SCAN+rVV10 predicts that BaPt2GeBi (#11) (remark: doubtful: it includes the strain energy of another functional's geometry) has a ΔE_f of -0.81 eV/atom.

LDA gives Ti2CoGa3 (#194) (remark: doubtful: it includes the strain energy of another functional's geometry) a ΔE_f of -0.46 eV/atom.

mBEEF gives Heusler ScNi2Al (remark: doubtful: it includes the strain energy of another functional's geometry) a ΔE_f of -0.67 eV/atom.

PBEsol gives CuInO3 (#160) a ΔE_f of -1.01 eV/atom.

MACE-MPA-0 (machine-learned potential) predicts that Sc3NiZn2 (P4/mmm) has a ΔE_f of -0.43 eV/atom.

r2SCAN+rVV10 gives BaZrO3 (#148) (remark: doubtful: it includes the strain energy of another functional's geometry) a ΔE_f of -3.58 eV/atom. Experimentally, BaZrO3 (Pm-3m) has a formation enthalpy of -1779.5 kJ/mol (298 K).

r2SCAN+rVV10 predicts that Cu21Si2Ge (#71) has a ΔE_f of -0.03 eV/atom.

BEEF-vdW predicts that ScBiS3 (#11) (remark: doubtful: it includes the strain energy of another functional's geometry) has a ΔE_f of -1.18 eV/atom.

r2SCAN predicts that Fr2RbLuF6 (#225) has a ΔE_f of -3.54 eV/atom.

r2SCAN gives ordered Rb0.5K0.5Br0.5I0.5 (#123) a ΔE_f of -1.94 eV/atom.

r2SCAN+SOC predicts that Ca2Pd2Bi (#15) has a ΔE_f of -0.77 eV/atom.

LDA predicts that Ti10Ga6N (#162) (remark: doubtful: it includes the strain energy of another functional's geometry) has a ΔE_f of -0.75 eV/atom.

SevenNet-0 (machine-learned potential) gives AgCd2GaO4 (#39) a ΔE_f of -1.10 eV/atom.

LDA predicts that NbNi2 (#63) (remark: doubtful: it includes the strain energy of another functional's geometry) has a ΔE_f of -0.26 eV/atom.

SevenNet-0 (machine-learned potential) predicts that MgCd5Y3Ag3 (#44) has a ΔE_f of -0.28 eV/atom.

r2SCAN gives BaSrS2O8 (P-3m1) a ΔE_f of -2.38 eV/atom.

r2SCAN predicts that LaIr2Al3 (Cmcm) has a ΔE_f of -0.93 eV/atom.

rev-vdW-DF2 predicts that PbZnSe2 (#186) has a ΔE_f of -0.51 eV/atom.

LDA predicts that a 2D form of Ca2HgBr6 (#12) (1 layer) (remark: doubtful: it includes the strain energy of another functional's geometry) has a ΔE_f of -1.82 eV/atom.

rVV10 gives Hf2Zr2SnS10 (C2/m) a ΔE_f of -1.44 eV/atom.

PBEsol gives Mg3PtPd2Ga3 (#189) a ΔE_f of -0.62 eV/atom.

r2SCAN+rVV10 predicts that MgPd5Ag4 (#123) has a ΔE_f of -0.20 eV/atom.

r2SCAN+rVV10 predicts that KHBr2 (#194) has a ΔE_f of -1.24 eV/atom.

optB88-vdW gives ordered Ag2Te0.5Se2.5 (#87) (remark: doubtful: it includes the strain energy of another functional's geometry) a ΔE_f of -0.02 eV/atom.